- CuMo₂Cl₇ (P2₁/m): DFT (r2SCAN) net magnetic moment 0.0 μB per atom
- Y₂NiOsC₄ (Pmm2): DFT (r2SCAN) net magnetic moment 0.0 μB per atom
- KHgSb (P63/mmc): DFT (r2SCAN) net magnetic moment 0.0 μB per atom
- LuThNbO6 (Imm2): DFT (r2SCAN) net magnetic moment 0.0 μB per atom
- Li₂NiFe₃F₁₂ (P2): hybrid DFT (HSE06) net magnetic moment 0.7 μB per atom
- Zr₂PTe₂ (R-3m): DFT (PBE) net magnetic moment 0.0 μB per atom
- FeCrVO7 (C2/m): r2SCAN+U (remark: the magnetic order is undecided) net magnetic moment 0.0 μB per atom
- Pt₃O₄F₄ (C2/m): r2SCAN+D4 net magnetic moment 0.0 μB per atom
- lead bismuth oxybromide (I4mm): r2SCAN+rVV10 net magnetic moment 0.0 μB per atom
- Tl₂TcCl₆ (Fm-3m): DFT (r2SCAN) net magnetic moment 0.0 μB per atom
- AlHfO2N (Pnma): hybrid DFT (HSE06) net magnetic moment 0.0 μB per atom
- MnNb₂S₄ (Pnnm): HSE06+D3 net magnetic moment 0.0 μB per atom